{"formula": "CaF6Zn2", "sg": "#162", "case": "(11-20) face, 2 F termination above F, from the bulk band edges", "xc": "hybrid DFT (HSE06)", "electron affinity (EA) [eV]": 2.78}